Relaxed structures from a DFT study of interstitial H near the interface of HfO2 on Si(001)

They can include metastable forms and reference structures, such as a clean host or a free molecule. Learned potentials proposed many of the starting structures, and made any amorphous part.

A periodic cell (H5Hf39O90Si104, charge +1), relaxed in r2SCAN:
238
Lattice="10.8885 0 0 0 10.8885 0 -0.3885 -0.5417 31.6355" pbc="T T T"
O 1.345 9.344 0.126
O 1.204 4.119 0.275
Si 7.668 8.373 0.374
Si 0.192 10.487 0.397
Si 5.394 10.705 0.432
Si 2.441 3.068 0.589
Si 7.474 3.165 0.738
Si 5.867 4.962 0.73
Si 0.022 5.195 0.681
Si 2.409 8.218 0.673
Si 1.265 1.304 1.701
Si 9.355 9.475 1.683
Si 6.567 1.325 1.849
Si 9.331 4.022 1.925
Si 4.013 4.112 1.942
Si 6.725 6.792 1.892
Si 3.953 9.491 1.867
Si 1.182 6.75 1.984
Si 8.044 -0.029 3.113
Si 2.582 -0.001 3.183
Si 10.75 2.599 3.154
Si 5.306 8.118 3.224
Si 10.652 8.15 3.201
Si 5.247 2.647 3.289
Si 2.619 5.441 3.288
Si 8.075 5.465 3.296
Si 9.379 1.296 4.547
Si 1.216 4.011 4.537
Si 1.18 9.515 4.526
Si 6.69 9.508 4.526
Si 3.9 1.308 4.632
Si 6.653 4.057 4.578
Si 3.944 6.803 4.634
Si 9.407 6.8 4.654
Si 5.317 -0.049 5.922
Si 10.724 -0.043 5.93
Si 8.028 2.681 5.911
Si 10.781 5.396 5.931
Si 2.542 8.163 5.927
Si 8.009 8.162 5.947
Si 2.549 2.688 5.958
Si 5.296 5.409 5.96
Si 1.184 1.327 7.295
Si 6.662 1.325 7.293
Si 3.923 4.049 7.318
Si 9.39 4.047 7.27
Si 1.225 6.769 7.312
Si 6.657 6.791 7.296
Si 3.932 9.498 7.278
Si 9.372 9.499 7.318
Si 2.571 -0.027 8.624
Si 8.035 5.422 8.618
Si 5.274 8.13 8.647
Si 8.01 -0.031 8.68
Si 5.296 2.681 8.663
Si 10.731 2.698 8.652
Si 2.577 5.414 8.691
Si 10.73 8.124 8.666
Si 3.904 1.319 10.013
Si 9.38 1.349 10.018
Si 1.197 4.042 10.04
Si 6.677 4.079 9.98
Si 3.953 6.774 10.043
Si 9.372 6.752 10.027
Si 1.231 9.498 9.992
Si 6.618 9.487 10.024
Si -0.114 -0.01 11.341
Si 5.241 -0.04 11.385
Si 2.559 2.674 11.399
Si 8.033 2.747 11.351
Si 5.322 5.394 11.382
Si 10.738 5.407 11.411
Si 2.579 8.148 11.371
Si 7.96 8.084 11.363
Si 6.593 1.426 12.631
Si 9.367 9.493 12.587
Si 3.951 4.031 12.731
Si 1.256 6.769 12.731
Si 1.209 1.322 12.799
Si 9.379 4.057 12.8
Si 6.638 6.726 12.811
Si 3.896 9.483 12.796
Si 7.999 0.042 13.81
Si 10.701 8.149 13.959
Si 5.282 2.693 14.141
Si 2.66 5.411 14.103
Si 5.231 8.08 14.147
Si 2.555 -0.031 14.199
Si -0.112 2.724 14.175
Si 8.008 5.366 14.21
Si 6.692 9.593 15.155
Si 9.248 1.319 15.303
Si 9.48 6.766 15.411
Si 1.13 9.419 15.433
Si 1.323 4.092 15.526
Si 3.972 1.304 15.577
Si 6.606 4.019 15.615
Si 3.934 6.723 15.648
Si 8.123 8.341 16.432
Si 10.333 10.6 16.556
Si 0.348 5.872 16.717
Si 1.993 7.621 16.665
Si 5.565 -0.016 16.755
Si 7.693 2.288 16.793
Si 2.923 2.967 16.904
Si 5.155 5.202 17.111
O 9.185 9.486 17.208
O 6.65 1.101 17.344
O 6.992 7.649 17.337
O 4.044 4.017 17.604
O 10.586 0.434 18.021
H 8.395 2.833 17.982
O 5.013 9.89 17.976
H 2.164 8.055 18.07
O -0.014 5.43 18.232
O 2.366 2.341 18.316
O 5.746 5.76 18.542
Hf 5.971 8.009 19.022
Hf 9.217 10.238 19.299
O 7.703 8.996 19.415
Hf 0.979 1.404 19.451
O 1.662 10.301 19.544
O 3.902 7.896 19.578
Hf 3.667 10.004 19.697
O 10.56 2.848 19.778
O 8.07 0.905 19.886
O 4.307 1.071 19.939
O 8.572 6.169 19.854
O 5.953 3.022 20.027
Hf 10.107 4.87 19.957
Hf 3.917 3.181 20.159
O 10.103 8.754 20.3
Hf 6.812 4.973 20.428
O 2.465 4.574 20.475
O 8.484 3.791 20.634
O 5.469 9.743 20.633
O 6.504 7.143 20.75
O 10.473 0.389 20.785
Hf 6.227 0.919 20.767
O 4.8 5.075 21.041
O 2.065 1.979 21.067
Hf 3.324 6.626 21.12
Hf 8.373 7.854 21.165
Hf 9.187 2.029 21.356
O 0.333 5.285 21.544
Hf 0.846 9.588 21.465
O 1.504 7.654 21.575
O 2.937 10.084 21.636
O 7.603 9.909 21.894
O 7.292 1.97 22.179
O 4.021 2.904 22.219
Hf 1.659 3.817 22.268
O 4.402 7.672 22.33
O 9.123 6.353 22.428
O -0.238 2.836 22.542
O 6.884 4.951 22.495
O 5.239 0.502 22.646
Hf 3.199 0.894 22.72
Hf 5.68 9.119 22.736
O 10.159 8.74 22.847
O 3.027 5.444 22.929
Hf 0.147 6.774 22.989
Hf 5 4.539 23.198
O 1.047 -0.258 23.273
O 7.395 7.969 23.251
O 9.186 0.789 23.404
O 2.026 2.267 23.677
Hf 8.601 9.767 23.702
Hf 0.187 1.489 24.043
Hf 7.817 6.02 24.016
Hf 6.779 1.502 24.084
O 0.863 5.055 24.063
O 1.639 7.747 24.333
O 5.935 3.246 24.407
O 6.648 10.373 24.436
O 3.303 -0.226 24.484
O 5.707 5.991 24.526
O 9.932 6.667 24.846
O 4.949 8.587 24.754
Hf 2.623 6.019 24.932
O 3.638 4.252 25.106
Hf 1.664 9.59 25.231
O 8.544 4.439 25.255
O 0.183 2.862 25.505
O 5.138 1.342 25.613
O 8.834 9.653 25.703
O 0.733 0.429 25.782
O 7.988 1.541 25.783
Hf 10.53 4.832 25.765
O 7.642 7.063 25.84
Hf 4.792 10.28 25.88
Hf 5.668 7.268 26.098
Hf 4.404 3.01 26.383
O 1.389 5.713 26.522
O 3.656 6.817 26.52
Hf 9.401 7.823 26.541
O 0.334 8.764 26.696
O 3.059 9.487 26.767
Hf 7.844 3.288 26.866
O 5.979 4.16 26.911
O 6.226 9.206 27.056
Hf 8.004 -0.117 27.321
Hf 0.493 1.792 27.279
O 2.443 2.733 27.362
O 9.872 3.43 27.417
O 9.874 6.073 27.548
O 4.493 0.328 27.945
O 9.827 0.514 27.858
O 7.122 1.731 28.063
Hf 2.317 6.632 28.113
O 6.114 6.732 28.119
O 8.902 8.926 28.216
O 1.443 0.218 28.531
O 3.69 5.295 28.728
Hf -0.068 9.724 28.685
O 4.701 2.957 28.753
O 7.861 4.366 28.764
Hf 3.13 9.908 28.774
Hf 5.851 4.904 28.885
Hf 9.957 4.732 29.03
O 1.629 8.428 28.961
O 1.191 5.196 29.071
O 6.936 -0.435 29.189
Hf 2.587 3.601 29.174
Hf 6.371 8.484 29.192
Hf 5.635 1.159 29.291
O 0.449 2.784 29.271
O 4.389 8.451 29.259
H 0.37 2.172 30.013
O 7.512 7.346 30.477
O 10.261 10.304 30.514
O 4.465 -0.018 30.659
O 2.759 2.394 30.754
O 5.399 4.832 30.797
H 7.271 2.291 30.885
O 9.843 5.18 30.945
H 2.652 6.986 31.144
O 6.116 9.011 31.558

A periodic cell (H5Hf39O90Si104, charge -1), relaxed in r2SCAN:
238
Lattice="10.8885 0 0 0 10.8885 0 -0.3885 -0.5417 31.6355" pbc="T T T"
O 1.106 9.12 0.222
O 1.215 4.126 0.262
Si 7.666 8.389 0.382
Si 0.153 10.439 0.377
Si 2.432 3.043 0.483
Si 5.466 10.774 0.5
Si 0.014 5.176 0.644
Si 2.383 8.202 0.65
Si 7.49 3.164 0.749
Si 5.86 4.947 0.708
Si 1.269 1.277 1.619
Si 9.336 9.477 1.711
Si 3.937 9.517 1.807
Si 6.615 1.352 1.927
Si 9.338 4.019 1.927
Si 4.001 4.064 1.897
Si 6.711 6.784 1.873
Si 1.195 6.71 1.972
Si 2.574 0.003 3.144
Si 10.759 2.566 3.115
Si 8.051 -0.043 3.157
Si 5.272 8.119 3.182
Si 10.662 8.131 3.18
Si 5.241 2.659 3.299
Si 2.618 5.391 3.265
Si 8.069 5.466 3.282
Si 9.397 1.292 4.549
Si 1.209 3.979 4.518
Si 1.182 9.51 4.499
Si 6.661 9.489 4.517
Si 3.887 1.298 4.614
Si 6.65 4.066 4.576
Si 3.934 6.786 4.599
Si 9.406 6.796 4.639
Si 5.299 -0.06 5.909
Si 10.732 -0.054 5.922
Si 2.54 2.672 5.948
Si 8.026 2.676 5.897
Si 5.288 5.414 5.949
Si 10.774 5.378 5.908
Si 2.538 8.15 5.899
Si 7.998 8.151 5.93
Si 1.183 1.314 7.291
Si 6.653 1.317 7.273
Si 3.915 4.043 7.299
Si 9.384 4.04 7.258
Si 1.216 6.758 7.286
Si 6.65 6.787 7.287
Si 3.92 9.484 7.263
Si 9.363 9.492 7.299
Si 2.565 -0.041 8.616
Si 5.287 2.674 8.643
Si 10.724 2.689 8.639
Si 8.027 5.415 8.605
Si 5.266 8.126 8.636
Si 10.72 8.113 8.644
Si 8.001 -0.038 8.662
Si 2.567 5.407 8.672
Si 3.897 1.311 9.998
Si 9.369 1.342 10.003
Si 1.187 4.036 10.025
Si 6.666 4.071 9.963
Si 9.362 6.746 10.012
Si 3.941 6.767 10.026
Si 1.217 9.488 9.975
Si 6.608 9.484 10.012
Si -0.126 -0.019 11.325
Si 8.021 2.74 11.334
Si 7.951 8.079 11.35
Si 5.232 -0.044 11.373
Si 2.55 2.666 11.383
Si 5.311 5.387 11.365
Si 10.726 5.401 11.395
Si 2.565 8.141 11.353
Si 6.583 1.422 12.618
Si 9.356 9.488 12.576
Si 3.939 4.026 12.714
Si 1.241 6.766 12.715
Si 1.196 1.314 12.781
Si 9.364 4.052 12.782
Si 6.625 6.721 12.796
Si 3.881 9.477 12.778
Si 7.987 0.038 13.798
Si 10.689 8.144 13.952
Si 5.272 2.69 14.124
Si 2.644 5.409 14.079
Si 5.217 8.077 14.13
Si 2.54 -0.04 14.185
Si -0.128 2.717 14.153
Si 7.995 5.363 14.196
Si 6.678 9.589 15.138
Si 9.239 1.313 15.29
Si 9.462 6.763 15.402
Si 1.113 9.415 15.431
Si 1.304 4.091 15.495
Si 3.959 1.3 15.552
Si 6.59 4.021 15.601
Si 3.915 6.718 15.625
Si 8.098 8.333 16.426
Si 10.31 10.592 16.557
Si 5.549 -0.019 16.736
Si 0.327 5.858 16.709
Si 1.976 7.609 16.653
Si 7.682 2.29 16.775
Si 2.895 2.958 16.867
Si 5.128 5.2 17.095
O 9.161 9.478 17.186
O 6.638 1.102 17.307
O 6.951 7.63 17.296
O 4.013 4.012 17.544
O 4.996 9.888 17.942
O 10.551 0.427 18.014
H 8.383 2.831 17.965
H 2.164 8.032 18.058
O 2.301 2.322 18.243
O -0.037 5.41 18.213
O 5.7 5.759 18.523
Hf 5.954 7.996 19.013
Hf 9.184 10.25 19.308
Hf 0.963 1.416 19.449
O 7.688 8.98 19.361
O 1.659 10.317 19.516
O 3.897 7.913 19.562
Hf 3.667 10.026 19.696
O 10.531 2.851 19.756
O 8.537 6.146 19.81
O 8.04 0.926 19.874
O 4.31 1.09 19.887
O 5.952 3.034 20.028
Hf 10.076 4.867 19.962
Hf 3.913 3.193 20.209
O 10.088 8.757 20.277
O 2.459 4.585 20.459
Hf 6.807 4.965 20.457
O 5.481 9.762 20.614
O 8.476 3.787 20.676
O 6.491 7.136 20.732
O 10.454 0.393 20.755
Hf 6.208 0.934 20.772
O 2.061 1.999 21.041
O 4.79 5.083 21.052
Hf 3.326 6.656 21.135
Hf 8.354 7.873 21.156
Hf 9.179 2.014 21.388
O 0.323 5.313 21.515
Hf 0.845 9.603 21.451
O 1.51 7.667 21.554
O 2.942 10.08 21.611
O 7.666 9.884 21.823
O 7.274 1.946 22.207
O 4.022 2.899 22.224
Hf 1.633 3.846 22.264
O 4.404 7.707 22.332
O 9.11 6.371 22.385
O -0.248 2.869 22.525
O 6.868 4.928 22.51
O 5.193 0.481 22.639
Hf 3.143 0.871 22.756
O 10.204 8.764 22.829
Hf 5.693 9.154 22.759
O 3.004 5.471 22.911
Hf 0.136 6.798 22.98
O 1.079 -0.157 23.178
Hf 4.967 4.559 23.225
O 7.404 7.987 23.224
O 9.245 0.793 23.342
O 2.018 2.315 23.663
Hf 8.632 9.795 23.688
O 0.835 5.077 24.036
Hf 7.811 6.039 24.002
Hf 0.192 1.525 24.065
Hf 6.725 1.492 24.118
O 1.609 7.769 24.322
O 6.732 10.373 24.328
O 5.837 3.228 24.442
O 3.246 -0.189 24.521
O 5.696 6.037 24.488
O 9.897 6.688 24.813
O 4.956 8.671 24.764
Hf 2.587 6.039 24.935
O 3.621 4.296 25.069
O 8.518 4.442 25.183
Hf 1.612 9.59 25.303
O 0.233 2.901 25.522
O 0.643 0.416 25.746
O 5.143 1.297 25.694
O 7.986 1.56 25.72
Hf 10.489 4.836 25.749
O 8.851 9.637 25.679
O 7.618 7.058 25.83
Hf 4.627 10.275 26.017
Hf 5.65 7.304 26.084
Hf 4.404 3.043 26.357
O 1.375 5.718 26.52
O 3.647 6.858 26.472
Hf 9.365 7.797 26.567
O 0.304 8.711 26.733
Hf 7.789 3.332 26.849
O 2.949 9.473 26.788
O 5.941 4.265 26.862
O 6.192 9.241 27.038
Hf 7.982 -0.095 27.277
Hf 0.47 1.84 27.341
O 2.5 2.741 27.29
O 9.76 3.421 27.342
O 9.86 6.015 27.492
O 9.781 0.534 27.847
O 4.384 0.312 28.05
O 7.087 1.746 27.974
Hf 2.299 6.733 28.092
O 6.083 6.797 28.109
O 8.855 8.927 28.196
O 1.388 0.249 28.444
O 4.717 3.011 28.686
O 7.805 4.367 28.732
O 3.655 5.363 28.691
Hf -0.086 9.754 28.663
Hf 5.832 4.941 28.856
Hf 10.088 4.654 29.008
O 1.605 8.475 29.001
O 6.941 -0.388 29.144
O 0.528 3.006 29.065
Hf 2.506 3.661 29.1
O 1.177 5.405 29.141
Hf 3.04 10.001 29.136
Hf 5.615 1.211 29.248
Hf 6.368 8.54 29.179
O 4.405 8.557 29.345
O 7.485 7.38 30.482
O 10.207 10.229 30.504
O 2.792 2.453 30.676
O 4.676 0.166 30.773
O 5.381 4.823 30.784
H 7.315 2.251 30.92
O 9.79 5.108 30.92
H 2.337 10.238 30.862
H 2.639 7.003 31.117
O 6.162 9.068 31.627

A periodic cell (H5Hf39O90Si104, charge -1), relaxed in r2SCAN:
238
Lattice="10.8885 0 0 0 10.8885 0 -0.3885 -0.5417 31.6355" pbc="T T T"
O 1.24 9.285 0.172
O 1.121 4.101 0.258
Si 7.305 3.035 0.388
Si 7.568 8.334 0.381
Si 0.111 10.457 0.404
Si 2.367 3.063 0.527
Si 5.3 10.674 0.453
Si 5.785 4.897 0.676
Si 10.791 5.136 0.657
Si 2.312 8.162 0.694
Si 1.192 1.289 1.664
Si 9.256 9.456 1.675
Si 6.476 1.351 1.805
Si 9.121 3.916 1.754
Si 3.921 4.094 1.921
Si 6.623 6.731 1.873
Si 3.853 9.451 1.872
Si 1.065 6.69 1.982
Si 7.932 -0.033 3.078
Si 10.617 2.591 3.06
Si 2.491 -0.017 3.167
Si 8 5.393 3.223
Si 5.223 8.078 3.208
Si 10.558 8.123 3.186
Si 5.15 2.622 3.26
Si 2.525 5.405 3.276
Si 9.296 1.278 4.502
Si 1.1 3.974 4.49
Si 6.57 4.027 4.539
Si 1.093 9.491 4.504
Si 6.602 9.486 4.499
Si 3.811 1.29 4.615
Si 9.306 6.748 4.608
Si 3.856 6.772 4.616
Si 5.233 -0.07 5.899
Si 10.638 -0.059 5.898
Si 2.445 2.664 5.925
Si 7.95 2.659 5.878
Si 5.221 5.38 5.932
Si 10.695 5.37 5.901
Si 2.463 8.143 5.906
Si 7.926 8.129 5.909
Si 9.311 4.023 7.247
Si 1.101 1.302 7.275
Si 6.589 1.302 7.266
Si 3.838 4.023 7.284
Si 1.146 6.743 7.284
Si 6.579 6.766 7.271
Si 3.856 9.476 7.259
Si 9.293 9.47 7.284
Si 2.5 -0.044 8.605
Si 5.222 2.662 8.634
Si 10.657 2.679 8.634
Si 7.964 5.404 8.597
Si 5.205 8.111 8.628
Si 10.66 8.106 8.64
Si 7.94 -0.054 8.654
Si 2.507 5.395 8.666
Si 3.84 1.3 9.994
Si 9.313 1.325 9.999
Si 1.132 4.022 10.02
Si 6.608 4.059 9.957
Si 9.307 6.733 10.007
Si 3.886 6.753 10.024
Si 1.164 9.478 9.972
Si 6.554 9.467 10.006
Si 10.716 -0.027 11.327
Si 7.972 2.731 11.331
Si 7.904 8.071 11.349
Si 5.186 -0.054 11.369
Si 2.502 2.659 11.383
Si 5.263 5.379 11.366
Si 10.68 5.393 11.393
Si 2.52 8.133 11.354
Si 6.545 1.409 12.62
Si 9.316 9.476 12.58
Si 3.898 4.015 12.717
Si 1.202 6.754 12.717
Si 1.156 1.305 12.784
Si 9.325 4.042 12.783
Si 6.586 6.711 12.798
Si 3.844 9.467 12.78
Si 7.956 0.032 13.807
Si 10.656 8.135 13.957
Si 5.24 2.683 14.127
Si 2.613 5.402 14.088
Si 5.188 8.072 14.138
Si 2.51 -0.045 14.188
Si -0.159 2.713 14.16
Si 7.964 5.359 14.2
Si 6.656 9.579 15.153
Si 9.215 1.305 15.302
Si 9.44 6.753 15.414
Si 1.089 9.406 15.431
Si 1.283 4.08 15.51
Si 3.937 1.29 15.56
Si 6.565 4.014 15.604
Si 3.894 6.71 15.636
Si 8.093 8.337 16.441
Si 10.305 10.593 16.57
Si 0.313 5.852 16.721
Si 1.958 7.606 16.662
Si 5.533 -0.023 16.75
Si 7.66 2.287 16.783
Si 2.889 2.952 16.883
Si 5.12 5.197 17.112
O 9.157 9.479 17.206
O 6.615 1.103 17.325
O 6.958 7.644 17.335
O 4.007 4.007 17.563
O 10.575 0.414 18.032
H 8.36 2.834 17.972
O 4.991 9.888 17.967
H 2.15 8.033 18.067
O -0.032 5.405 18.234
O 2.315 2.305 18.264
O 5.708 5.752 18.538
Hf 5.97 8 19.05
Hf 9.218 10.233 19.33
O 7.716 8.975 19.409
Hf 0.992 1.401 19.477
O 3.91 7.904 19.592
O 1.677 10.301 19.553
Hf 3.685 10.016 19.723
O 10.567 2.84 19.791
O 8.08 0.908 19.897
O 4.336 1.079 19.931
O 8.576 6.145 19.86
Hf 10.115 4.86 19.992
O 5.983 3.023 20.055
Hf 3.947 3.184 20.236
O 10.114 8.748 20.323
O 2.492 4.577 20.493
Hf 6.839 4.958 20.475
O 5.502 9.743 20.632
O 8.511 3.779 20.689
O 10.485 0.381 20.797
Hf 6.246 0.915 20.797
O 6.519 7.125 20.755
O 2.093 1.99 21.07
O 4.826 5.072 21.077
Hf 3.353 6.638 21.163
Hf 8.381 7.86 21.193
Hf 9.216 2.01 21.409
Hf 0.869 9.593 21.495
O 0.357 5.294 21.556
O 1.536 7.66 21.585
O 2.963 10.081 21.647
O 7.663 9.893 21.884
O 7.32 1.943 22.217
O 4.053 2.897 22.256
Hf 1.675 3.833 22.302
O 9.157 6.37 22.433
O 4.437 7.693 22.353
O 6.917 4.945 22.521
O -0.213 2.844 22.566
O 5.246 0.478 22.657
Hf 3.202 0.874 22.775
Hf 5.719 9.142 22.786
O 3.045 5.458 22.947
O 10.224 8.76 22.876
Hf 0.182 6.786 23.019
O 1.107 -0.2 23.258
Hf 5.023 4.555 23.25
O 7.436 7.977 23.259
O 9.249 0.786 23.413
O 2.055 2.291 23.693
Hf 8.648 9.772 23.74
Hf 7.868 6.021 24.045
Hf 0.227 1.508 24.108
Hf 6.816 1.504 24.146
O 0.884 5.066 24.078
O 1.663 7.763 24.347
O 5.947 3.244 24.428
O 6.727 10.377 24.411
O 3.33 -0.211 24.526
O 5.766 6.016 24.529
O 5.005 8.64 24.781
O 9.965 6.679 24.858
Hf 2.638 6.031 24.98
O 3.696 4.292 25.11
O 8.581 4.438 25.247
Hf 1.685 9.599 25.297
O 0.286 2.893 25.553
O 5.196 1.333 25.663
O 8.885 9.638 25.729
O 0.753 0.427 25.799
O 8.028 1.543 25.797
Hf 10.559 4.838 25.802
O 7.691 7.071 25.855
Hf 4.78 10.297 25.978
Hf 5.714 7.285 26.112
Hf 4.456 3.033 26.41
O 3.693 6.901 26.482
O 1.45 5.714 26.578
Hf 9.446 7.795 26.602
O 0.38 8.738 26.735
O 3.052 9.542 26.821
Hf 7.864 3.311 26.913
O 6.012 4.208 26.919
O 6.252 9.207 27.076
O 2.587 2.702 27.328
Hf 8.057 -0.126 27.365
Hf 0.545 1.856 27.37
O 9.843 3.417 27.39
O 9.937 6.02 27.544
O 9.869 0.534 27.872
O 4.558 0.311 28.024
O 7.177 1.711 28.083
O 6.154 6.747 28.115
Hf 2.436 6.741 28.165
O 8.956 8.933 28.234
O 1.473 0.264 28.572
O 3.758 5.296 28.6
Hf -0.023 9.748 28.711
O 4.797 2.955 28.773
O 7.877 4.364 28.766
Hf 5.913 4.908 28.924
Hf 3.161 10.007 28.891
O 1.649 8.514 29.037
O 0.651 3.023 29.066
Hf 2.613 3.644 29.146
Hf 10.19 4.657 29.057
O 6.963 -0.462 29.227
O 1.3 5.412 29.207
O 4.3 8.358 29.17
Hf 6.296 8.482 29.202
Hf 5.76 1.216 29.39
H 9.694 2.247 30.126
H 8.986 2.473 30.223
O 7.42 7.325 30.482
O 10.216 10.271 30.519
O 4.377 -0.103 30.645
O 2.787 2.447 30.749
O 5.246 4.937 30.796
O 9.81 5.2 30.915
H 2.585 6.952 31.174
O 6.011 8.969 31.572

A periodic cell (H5Hf39O90Si104, charge -1), relaxed in r2SCAN:
238
Lattice="10.8885 0 0 0 10.8885 0 -0.3885 -0.5417 31.6355" pbc="T T T"
O 6.589 9.661 0.08
O 1.415 9.403 0.159
O 1.191 4.18 0.366
Si 7.696 8.443 0.427
Si 0.207 10.496 0.403
Si 5.476 10.811 0.519
Si 2.444 3.159 0.642
Si 5.87 4.994 0.743
Si 10.874 5.241 0.677
Si 2.463 8.268 0.712
Si 7.5 3.216 0.784
Si 1.267 1.352 1.691
Si 9.393 9.511 1.74
Si 6.729 6.833 1.906
Si 3.988 9.566 1.899
Si 6.613 1.407 1.952
Si 9.331 4.078 1.976
Si 4.031 4.165 2.009
Si 1.18 6.801 1.98
Si 8.082 0.019 3.166
Si 2.583 0.054 3.194
Si 10.761 2.641 3.169
Si 5.32 8.167 3.246
Si 10.68 8.189 3.241
Si 2.619 5.504 3.311
Si 8.071 5.518 3.331
Si 5.262 2.712 3.358
Si 9.406 1.347 4.587
Si 1.226 4.055 4.552
Si 6.665 4.116 4.631
Si 6.707 9.549 4.553
Si 1.2 9.565 4.554
Si 3.9 1.351 4.658
Si 9.414 6.843 4.682
Si 3.948 6.862 4.656
Si 5.32 -0.012 5.94
Si 8.04 2.725 5.943
Si 10.74 -0.001 5.961
Si 2.552 2.732 5.979
Si 10.785 5.43 5.951
Si 5.293 5.463 5.99
Si 2.552 8.211 5.956
Si 8.018 8.203 5.974
Si 1.195 1.369 7.321
Si 6.665 1.362 7.311
Si 3.925 4.09 7.339
Si 9.399 4.086 7.299
Si 1.228 6.806 7.327
Si 6.661 6.835 7.321
Si 3.941 9.539 7.305
Si 9.379 9.539 7.341
Si 2.576 0.01 8.646
Si 8.035 5.457 8.637
Si 8.008 0.002 8.697
Si 5.295 2.715 8.678
Si 10.734 2.731 8.675
Si 2.574 5.448 8.709
Si 5.277 8.167 8.672
Si 10.731 8.156 8.683
Si 3.905 1.353 10.031
Si 9.379 1.379 10.033
Si 6.676 4.11 9.992
Si 9.37 6.784 10.044
Si 1.231 9.529 10.004
Si 6.619 9.52 10.044
Si 1.197 4.073 10.059
Si 3.951 6.804 10.057
Si -0.119 0.013 11.352
Si 5.237 -0.013 11.399
Si 2.555 2.7 11.415
Si 8.027 2.772 11.36
Si 5.317 5.419 11.392
Si 10.73 5.432 11.424
Si 7.955 8.111 11.38
Si 2.571 8.173 11.381
Si 6.589 1.45 12.639
Si 9.364 9.517 12.6
Si 3.948 4.057 12.741
Si 1.248 6.792 12.739
Si 1.2 1.343 12.807
Si 9.37 4.079 12.807
Si 6.63 6.748 12.823
Si 3.888 9.505 12.802
Si 7.989 0.064 13.818
Si 10.69 8.163 13.97
Si 5.275 2.711 14.143
Si 2.648 5.432 14.106
Si 2.543 -0.018 14.203
Si -0.127 2.74 14.178
Si 7.997 5.382 14.217
Si 5.217 8.099 14.153
Si 6.681 9.609 15.154
Si 9.238 1.336 15.312
Si 9.466 6.777 15.419
Si 1.119 9.431 15.44
Si 1.31 4.103 15.518
Si 3.962 1.316 15.566
Si 6.595 4.033 15.617
Si 3.918 6.739 15.651
Si 8.097 8.344 16.434
Si 10.315 -0.284 16.557
Si 0.332 5.87 16.722
Si 1.974 7.627 16.669
Si 5.544 -0.008 16.751
Si 7.678 2.301 16.803
Si 2.899 2.962 16.891
Si 5.13 5.207 17.102
O 9.168 9.486 17.188
O 6.629 1.114 17.327
O 6.951 7.648 17.309
O 4.017 4.02 17.557
O 4.981 9.892 17.943
O 10.562 0.43 18.015
H 8.373 2.844 17.995
H 2.137 8.06 18.073
O -0.025 5.403 18.222
O 2.335 2.308 18.276
O 5.719 5.756 18.524
Hf 5.952 7.986 19.034
Hf 9.204 10.225 19.299
O 7.695 8.973 19.383
Hf 0.975 1.382 19.459
O 3.883 7.874 19.535
O 1.644 10.277 19.514
Hf 3.646 9.982 19.689
O 10.551 2.819 19.772
O 8.544 6.124 19.805
O 8.062 0.888 19.873
O 4.313 1.038 19.911
O 5.955 2.993 20.015
Hf 10.08 4.834 19.958
Hf 3.92 3.144 20.195
O 10.091 8.727 20.27
O 2.45 4.522 20.444
Hf 6.812 4.932 20.431
O 5.461 9.695 20.595
O 8.483 3.749 20.654
O 6.501 7.116 20.739
O 10.462 0.357 20.773
Hf 6.226 0.863 20.771
O 4.785 5.044 21.013
O 2.059 1.931 21.062
Hf 3.283 6.588 21.09
Hf 8.37 7.838 21.156
Hf 9.19 1.984 21.396
O 0.325 5.242 21.516
O 1.476 7.621 21.526
Hf 0.825 9.555 21.467
O 2.916 10.046 21.614
O 7.593 9.888 21.861
O 7.285 1.912 22.182
O 4.005 2.867 22.219
Hf 1.639 3.776 22.276
O 4.38 7.641 22.277
O 9.108 6.315 22.364
O 6.881 4.907 22.462
O 5.211 0.441 22.622
O -0.241 2.792 22.561
Hf 3.17 0.834 22.742
Hf 5.672 9.063 22.732
O 10.136 8.703 22.807
O 2.973 5.443 22.863
Hf 0.124 6.723 22.97
Hf 4.977 4.538 23.179
O 7.405 7.946 23.219
O 1.041 -0.292 23.264
O 9.209 0.747 23.39
O 2.017 2.225 23.68
Hf 8.594 9.741 23.7
O 0.827 4.99 24.022
Hf 7.815 5.971 23.993
Hf 0.188 1.458 24.133
Hf 6.751 1.481 24.1
O 1.593 7.705 24.282
O 5.923 3.23 24.366
O 6.637 10.336 24.416
O 3.29 -0.297 24.472
O 5.731 5.986 24.455
O 4.954 8.538 24.71
O 9.894 6.612 24.792
O 3.676 4.281 24.932
Hf 2.566 5.978 24.901
O 8.51 4.376 25.17
Hf 1.634 9.54 25.233
O 5.101 1.317 25.579
O 0.224 2.802 25.576
O 7.97 1.502 25.749
O 8.848 9.595 25.678
O 0.781 0.369 25.801
Hf 10.479 4.723 25.762
O 7.618 6.993 25.821
Hf 4.809 10.238 25.849
Hf 5.642 7.206 26.085
Hf 4.364 3.051 26.296
O 1.341 5.657 26.471
O 3.644 6.731 26.453
Hf 9.381 7.716 26.518
O 0.314 8.657 26.696
O 3.077 9.342 26.713
Hf 7.782 3.288 26.868
O 5.919 4.225 26.857
O 6.193 9.136 27.008
O 2.489 2.997 27.071
Hf 8.043 -0.106 27.292
O 9.737 3.393 27.343
Hf 0.695 1.749 27.483
O 9.853 5.968 27.492
O 4.451 0.231 27.895
O 9.841 0.414 27.88
O 7.101 1.702 28.008
Hf 2.262 6.529 28.075
O 6.079 6.715 28.122
O 8.826 8.809 28.187
O 1.37 -0.052 28.448
O 4.704 2.91 28.705
O 3.658 5.255 28.696
Hf -0.144 9.573 28.69
Hf 3.099 9.767 28.673
H 2.266 1.715 28.778
O 7.777 4.314 28.755
Hf 5.78 4.861 28.871
Hf 10.022 4.596 29.022
O 1.642 8.296 28.965
O 6.948 -0.448 29.121
O 0.415 2.947 29.138
O 1.14 5.285 29.142
Hf 6.449 8.467 29.136
Hf 5.576 1.123 29.212
Hf 2.481 3.508 29.157
O 4.489 8.552 29.385
O 7.532 7.422 30.536
O 10.2 10.175 30.527
O 4.618 0.153 30.788
O 5.391 4.844 30.815
O 2.875 2.6 30.895
O 9.772 5.131 30.938
H 7.347 2.305 30.964
H 2.726 7.021 31.21
